Computed values

formula  symmetry  case  functional  height above the unrelaxed terrace [Å]  shortest Pd-Cu distance [Å]
cubic copper  #225  palladium impurity atom on the (100) facet, (9 1̄ 1) vicinal slab, no reconstruction, steps ∥ [011], terraces 11.4 Å across, 1 Pd/7.6 Å of step, Pd-for-Cu substitution in the surface layer at mid-terrace  DFT (PBEsol)  0.09  2.56